DFT (LDA) gives MnFe3Co3Pt (space group P4mm) (-2% biaxial strain in the (001) plane) (remark: not the ground state; doubtful) a volume of 10.4 Å³ per atom. HSE06+D3 gives ordered Al0.5Ga0.5Te (space group #8) (under biaxial strain of -1.5% in the (001) plane) a calculated smallest direct gap of 2.229 eV, a hole mass (harmonic mean over directions) of 0.343 m_e, an energy relative to the unstrained cell of 4.012 meV/atom and a mean in-plane stress, positive in tension of -1.364 GPa. DFT-PBEsol gives ordered GaSbSe1.5Te1.5 (space group #44) a formation energy of -0.12 eV per atom. PET-OMAD-S (machine-learned potential) gives ordered Cd0.8Mg0.2S0.2Te0.8 (space group #160) (remark: without LO-TO splitting) a highest zone-center phonon frequency of 273 cm⁻¹. DFT-r2SCAN predicts that BaCdCu2P2 (space group #164) has a volume of 19.5 Å³ per atom. DFT-r2SCAN gives Co6Al (space group #148) (at a pressure of 3 GPa) a lattice constant a of 10.46 Å, a lattice constant c of 2.463 Å, a density of 8.126 g/cm³, a mean distance to the nearest neighbour of 2.411 Å, a shortest distance from Co to its first shell of neighbours of 2.403 Å and a longest distance from Co to its first shell of neighbours of 2.876 Å. LAK gives Hf3C2 (space group #127) (remark: doubtful: it includes the strain energy of another functional's geometry) a formation energy of -0.31 eV per atom. MACE-MPA-0 (machine-learned potential) predicts that PdNi2Si6 (space group I4/mmm) has a shear modulus (Hill average) of 29.91 GPa, a Young's modulus (Hill average) of 84.07 GPa, an elastic constant C11 of 189.3 GPa, an elastic constant C12 of 116.4 GPa, an elastic constant C13 of 129.3 GPa and an elastic constant C33 of 211.3 GPa. DFT-PBEsol gives LaScAg2Cd2As4 (space group #156) (remark: doubtful) a mean electron effective mass of 0.09 electron masses. MS1 gives NiZnAs (space group #216) (remark: doubtful: it includes the strain energy of another functional's geometry) a formation energy of -0.25 eV per atom. DFT-HSE06 predicts that HgGe3C2 (space group #156) (constrained to the PbGe3C2 lattice) has a calculated band gap of 0.00 eV. DFT-r2SCAN gives Mo3Au5 (space group #65) a volume of 16.9 Å³ per atom. DFT-r2SCAN predicts that Cs2RbRhO6 (space group #225) has a density of states within about 0.2 eV of the Fermi level of 1.245 states/eV per atom. PET-OMAD-S (machine-learned potential) predicts that AlInSe2 (space group R3m) has a volume of 22.5 Å³ per atom. PET-OMat-S+D3(BJ) (machine-learned potential) predicts that ScBi3Se4Te2 (space group #8) has a bulk modulus of 36 GPa. GAM predicts that ordered Mg0.5Cd0.5TlF3 (space group #123) (at a pressure of 12 GPa) has a mean electron effective mass of 0.45 electron masses. DFT-PBEsol predicts that La2ScNi9 (space group #166) has a formation energy of -0.32 eV per atom. DFT-HSE06 gives Cu2MnSiSSe3 (space group #8) a largest spin moment on one atom of 4.472 μB and a median energy of the optical transitions of 6.269 eV. rVV10 gives ordered Zr0.2Ti0.8S2 (space group #164) (remark: without LO-TO splitting) a highest zone-center phonon frequency of 367 cm⁻¹. DFT (LDA) predicts that Co4CuIn (space group #216) (FM configuration) has a net magnetic moment of 1.00 μB per atom. r²SCAN+D3(BJ) gives MoH3F3 (space group #160) (at a pressure of 8 GPa) (remark: doubtful) a mean electron effective mass of 2.81 electron masses. DFT-PBEsol predicts that La3Rh4Ga4 (space group #71) has a density of states within about 0.4 eV of the Fermi level of 0.669 states/eV per atom. DFT-HSE06 predicts that Cu3Bi (space group I4/mmm) has a calculated band gap of 0.00 eV. DFT-HSE06 predicts that MgSb4O8 (space group #2) has a formation energy of -1.39 eV per atom.